First-principles data

| Formula | Space group | Case | Theory | Remark | Substitution energy E_sub [eV] |
|---|---|---|---|---|---|
| LaNiO6At | P312, #149 | Zr substituting for La (Zr_La), substituted fraction x = 1/6 | DFT-r2SCAN | - | -0.23 |
| Cr3Si-type Nb3Si | - | Ni substituting for Nb (Ni_Nb), substituted fraction x = 1/24 | DFT-HSE06 | - | -0.08 |
| LaRh6Sn4 | P-6m2, #187 | Pb substituting for Sn (Pb_Sn) (9-fold site), substituted fraction x = 1/12 | DFT-HSE06 | - | 1.38 |
| MgY3Ag4 | P4/mmm, #123 | Sr substituting for Y (Sr_Y) (site 3 of 3), substituted fraction x = 1/12 | DFT-PBEsol | - | 0.51 |
| LiSrBO3 | P21/c, #14 | Si substituting for B (Si_B), substituted fraction x = 1/4 | DFT-PBEsol | - | 1.92 |
| Hf7TiC8 | P4/mmm, #123 | P substituting for C (P_C) (site 1 of 4), substituted fraction x = 1/16 | PET-MAD-S 1.6 (machine-learned potential) | - | 0.43 |
| Mg2RuIn | P63/mmc, #194 | Sn substituting for In (Sn_In), substituted fraction x = 1/8 | DFT (LDA) | doubtful: it includes the strain energy of another functional's geometry | -0.42 |
| monoclinic LaVO4 | - | Cd substituting for vanadium (Cd_V), substituted fraction x = 1/4 | r²SCAN+D3(BJ)-ATM | - | 11.43 |
| Cu2In | Fd-3m, #227 | Cd substituting for In (Cd_In), substituted fraction x = 1/8 | DFT (LDA) | doubtful: it includes the strain energy of another functional's geometry | 0.24 |
| Sc2HfRu3 | P-3m1, #164 | Pd substituting for Ru (Pd_Ru) (next to 1 Hf and 7 Sc), substituted fraction x = 1/18 | BEEF-vdW | doubtful: it includes the strain energy of another functional's geometry | -0.93 |
| 1T-TiTe2 | P-3m1 | In substituting for Ti, 1 in 9 | OFR2 | doubtful: it includes the strain energy of another functional's geometry | 2.28 |
| Sr6S5Se | C2/m, #12 | Lu substituting for Sr (Lu_Sr) (site 1 of 2), substituted fraction x = 1/24 | DFT-r2SCAN | doubtful | 1.17 |
| Zr2PdCu3In2 | P-4m2, #115 | Sn substituting for In (Sn_In), substituted fraction x = 1/8 | DFT-HSE06 | - | 0.02 |
| 6R-TaSe2 | - | I substituting for Se (I_Se) (site 3 of 4), substituted fraction x = 1/16 | PET-MAD-S 1.6 (machine-learned potential) | doubtful: it includes the strain energy of another functional's geometry | 0.37 |
| ZnN6 | C2 | Fe substituting for Zn, 1 in 4 | DFT-r2SCAN | - | 0.86 |
| cubic BaSnO3 | Pm-3m, #221 | Se substituting for Sn (Se_Sn), substituted fraction x = 1/8 | DFT-PBEsol | - | 3.37 |
| BaScCuSe3 | Cmcm, #63 | I substituting for Se (I_Se) (4-fold site), substituted fraction x = 1/18 | r²SCAN+SOC | doubtful: it includes the strain energy of another functional's geometry | 1.77 |
| Nb2Te | P4/nmm, #129 | I substituting for Te (I_Te), substituted fraction x = 1/8 | rVV10 | - | 0.37 |
| D022 VAl3 | - | Sc substituting for Al (Sc_Al) (site 1 of 2), substituted fraction x = 1/27 | LAK | doubtful: it includes the strain energy of another functional's geometry | 0.67 |
| BaAu8Zn4 | C2/m, #12 | Pt substituting for Au (Pt_Au) (14-fold site), substituted fraction x = 1/16 | DFT-PBEsol | - | -0.17 |
| YScCu2Ga2 | P-3m1 | Zr substituting for Sc, 1 in 6 | PET-OMat-S (machine-learned potential) | - | 0.18 |
| CsCl-type VRu | - | Pt substituting for vanadium (Pt_V), substituted fraction x = 1/16 | DFT-r2SCAN | - | -0.47 |
| TaMn4Rh | F-43m | Cr substituting for Mn, 1 in 16 | DFT-HSE06 | - | -1.01 |
| Mo6GaSi | Pm-3 | Nb substituting for Mo, 1 in 24 | DFT-HSE06 | doubtful: it includes the strain energy of another functional's geometry | -0.42 |
| brownmillerite Ca2Al2O5 | - | Ge substituting for Al (Ge_Al) (4-fold site), substituted fraction x = 1/8 | DFT-PBEsol | - | 4.96 |
| Au7In3 | P-3c1, #165 | Pd substituting for Au (Pd_Au) (next to 7 Au and 3 In), substituted fraction x = 1/42 | DFT (LDA) | doubtful: it includes the strain energy of another functional's geometry | -0.44 |
| Ba2LaSbO6 | C2/m, #12 | Bi substituting for Sb (Bi_Sb), substituted fraction x = 1/4 | DFT-PBEsol | - | 2.47 |
| AuSb2S2 | P-1, #2 | Cd substituting for Au (Cd_Au), substituted fraction x = 1/6 | r²SCAN+rVV10 | - | 0.31 |
| Nb4NiAs | P4/mcc, #124 | Zr substituting for Nb (Zr_Nb), substituted fraction x = 1/16 | DFT-HSE06 | - | -0.27 |
| ZrSiO4 | I41/amd | Zn substituting for Zr, 1 in 6 | DFT-r2SCAN | - | 12.27 |
| YSc4Ir5 | P4/mmm, #123 | Mg substituting for Sc (Mg_Sc) (8-fold site), substituted fraction x = 1/16 | DFT-r2SCAN | - | 1.27 |
| AuCu2Zn | Pmm2, #25 | Ag substituting for Zn (Ag_Zn), substituted fraction x = 1/8 | vdW-DF2 | doubtful: it includes the strain energy of another functional's geometry | 0.29 |